| compound | symmetry | functional | result |
|---|---|---|---|
| trigonal CdSb2 | P-3m1 | r²SCAN, intrinsic part, bands filled at 300 K | σ_SH (r2SCAN) 448 ħ/e S/cm; σ_SH (r2SCAN, spin ∥ spin current) 186 ħ/e S/cm |
| monoclinic TaNiOs | P21/m | r²SCAN, intrinsic part, bands filled at 300 K | σ_SH (r2SCAN) 164 ħ/e S/cm; σ_SH (r2SCAN, spin ∥ spin current) 329 ħ/e S/cm |
| monoclinic ScHf4TaGe4 | Pm | r²SCAN, intrinsic part, bands filled at 300 K | σ_SH (r2SCAN) -386 ħ/e S/cm; σ_SH (r2SCAN, spin ∥ spin current) 290 ħ/e S/cm |
| tetragonal In4Sb3Se | I4/mmm | r²SCAN, intrinsic part, bands filled at 300 K | σ_SH (r2SCAN) 33 ħ/e S/cm; σ_SH (r2SCAN, spin ∥ spin current) 76 ħ/e S/cm |
| Mg3Cd | P63/mmc | r²SCAN, intrinsic part, bands filled at 300 K | σ_SH (r2SCAN) -85 ħ/e S/cm |
| orthorhombic LuPdGa | Pnma | r²SCAN, intrinsic part, bands filled at 300 K | σ_SH (r2SCAN) 273 ħ/e S/cm |
| hexagonal Hf5Al3N | P63/mcm | r²SCAN, intrinsic part, bands filled at 300 K | σ_SH (r2SCAN) -81 ħ/e S/cm |
| tetragonal Ca2In5Bi | P4/mmm | r²SCAN, intrinsic part, bands filled at 300 K | σ_SH (r2SCAN) 697 ħ/e S/cm |
| ScHfSb | I4/mmm | r²SCAN, intrinsic part, bands filled at 300 K | σ_SH (r2SCAN) 100 ħ/e S/cm; σ_SH (r2SCAN, spin ∥ spin current) 137 ħ/e S/cm |
| PdSbSe | P213 | r²SCAN, intrinsic part, bands filled at 300 K | σ_SH (r2SCAN) 254 ħ/e S/cm; σ_SH (r2SCAN, spin ∥ spin current) 140 ħ/e S/cm |
| orthorhombic TaPdSi | Pnma | r²SCAN, intrinsic part, bands filled at 300 K | σ_SH (r2SCAN) -328 ħ/e S/cm; σ_SH (r2SCAN, spin ∥ spin current) 135 ħ/e S/cm |
| cubic BiPtSe | P213 | r²SCAN, intrinsic part, bands filled at 300 K | σ_SH (r2SCAN) 288 ħ/e S/cm |